| Crystal | Space group | System | Method | Result |
|---|---|---|---|---|
| Ba2AlTaO6 | Fm-3m | at 10 GPa | rSCAN | atomic volume 12.0 Å^3/atom |
| antimonselite (Sb2Se3) | - | -1% [001] uniaxial strain | rVV10 | energy relative to the unstrained structure 0.316 meV atom⁻¹; tension-positive uniaxial stress -0.357 GPa |
| InGeTe2 | R-3m, no. 166 | -0.5% [1-100] uniaxial strain | LDA | lowest zone-centre optic mode frequency (negative when imaginary) 62.57 1/cm |
| TaSi2C3 | I-4m2 | - | AM05 | E_form 0.10 eV/atom |
| CaAl2O4 | P21/m, no. 11 | ε_biax = +0.8% in the (001) plane | HSE | distance from O to its farthest first-shell neighbor 1.988 Å; (001) out-of-plane strain -0.375 % |
| Hf3Zr5S4 | Cm | - | r²SCAN | atomic volume 19.9 Å^3/atom |
| Hf4SiC2S | P-6m2, no. 187 | - | HSE | electronic density of states near the Fermi level (within about 0.2 eV) 0.284 states/eV per atom |
| WMo2Cr | F-43m | -0.75% biaxial strain in the (001) plane | LDA | atomic volume 14.0 Å^3/atom |